Calculations on intermetallic V6Rh12Zn [#148] with r2SCAN yield a Zn NQCC (absolute value) of 2.55 MHz and a highest ν_NQR(Zn) of 0.765 MHz.

With r²SCAN+U, we obtain for manganese titanium vanadium oxide (MnTiV2O6) [#1] a Ti NQCC (absolute value) of 16.4 MHz and a highest ν_NQR(Ti) of 3.51 MHz.

With r2SCAN, we obtain for LaPdPtGe2 [P4/nmm] a Pd NQCC (absolute value) of 43.5 MHz and a highest ν_NQR(Pd) of 13.0 MHz.

With r²SCAN+U, we obtain for calcium nickel tantalum oxide (Ca2NiTa2O8) [#15] a Ni NQCC (absolute value) of 11.7 MHz, a highest ν_NQR(Ni) of 5.87 MHz, a tantalum electric field gradient (V_zz) of 6.58 ×10²¹ V/m², a tantalum electric field gradient (EFG) asymmetry parameter of 0.67, a Ta NQCC (absolute value) of 504 MHz and a highest ν_NQR(Ta) of 103 MHz.

With r2SCAN, we obtain for scandium ruthenium germanide (Sc3Ru2Ge) [#123] a Ge NQCC (absolute value) of 11.4 MHz and a highest ν_NQR(Ge) of 1.90 MHz.

Calculations on intermetallic Ba2SrCaAu [#123] with r2SCAN yield a Sr NQCC (absolute value) of 1.87 MHz, a highest ν_NQR(Sr) of 0.311 MHz, a calcium electric field gradient (V_zz) of -3.57 ×10²¹ V/m², a calcium electric field gradient (EFG) asymmetry parameter of 0.00, a Ca NQCC (absolute value) of 3.52 MHz and a highest ν_NQR(Ca) of 0.754 MHz.

Calculations on Sr2SmCu2TaO8 [#123] with r²SCAN+U yield a Cu NQCC (absolute value) of 73.5 MHz, a highest ν_NQR(Cu) of 36.7 MHz, a tantalum electric field gradient (V_zz) of -9.53 ×10²¹ V/m², a tantalum electric field gradient (EFG) asymmetry parameter of 0.00, a Ta NQCC (absolute value) of 731 MHz and a highest ν_NQR(Ta) of 157 MHz.

Calculations on LiBaP [P63/mmc] with r²SCAN+rVV10 yield a Ba NQCC (absolute value) of 26.1 MHz, a highest ν_NQR(Ba) of 13.1 MHz, a phosphorus electric field gradient (V_zz) of 0.52 ×10²¹ V/m² and a phosphorus electric field gradient (EFG) asymmetry parameter of 0.00.

Calculations on hafnium zirconium bismuth arsenide (HfZrBiAs) [#186] with r2SCAN yield a Zr NQCC (absolute value) of 7.56 MHz, a highest ν_NQR(Zr) of 2.27 MHz, a bismuth electric field gradient (V_zz) of -10.6 ×10²¹ V/m², a bismuth electric field gradient (EFG) asymmetry parameter of 0.00, a Bi NQCC (absolute value) of 108 MHz and a highest ν_NQR(Bi) of 18.1 MHz.

Calculations on LuCoSn [Pnma] with r2SCAN yield a Co NQCC (absolute value) of 41.9 MHz, a highest ν_NQR(Co) of 8.64 MHz, a tin electric field gradient (V_zz) of 6.37 ×10²¹ V/m² and a tin electric field gradient (EFG) asymmetry parameter of 0.41.

Calculations on Sr2AsN2 [#12] with r2SCAN yield an As NQCC (absolute value) of 65.6 MHz, a highest ν_NQR(As) of 32.9 MHz, a nitrogen electric field gradient (V_zz) of 7.52 ×10²¹ V/m², a nitrogen electric field gradient (EFG) asymmetry parameter of 0.05, a N NQCC (absolute value) of 3.72 MHz and a highest ν_NQR(N) of 2.83 MHz.

With r2SCAN, we obtain for intermetallic ScTiIn [#63] a Ti NQCC (absolute value) of 11.7 MHz, a highest ν_NQR(Ti) of 2.37 MHz, an indium electric field gradient (V_zz) of 11.2 ×10²¹ V/m², an indium electric field gradient (EFG) asymmetry parameter of 0.59, an In NQCC (absolute value) of 208 MHz and a highest ν_NQR(In) of 33.7 MHz.